DFT results

Compound & Symmetry & System & Functional & Remark & Vertical transition energy for radiative hole capture, initial charge state +4 [eV] & Vertical photoionization energy for hole emission from charge state +5 [eV] \\
\hline
monoclinic HfO$_{2}$ & P2$_{1}$/c & Te$_\text{O}$, on the O site with 4 Hf neighbours at a mean 2.20 Å, net spin 1 μB at charge +5 and 0 μB at charge +4, in a metastable form at charge +5 & DD-r²SCAN & it has rearranged away from the named sites; one charge is never the lowest (negative U); an unsure charge correction; the host also self-traps holes; such values missed their lab check & 0.17 & 2.30 \\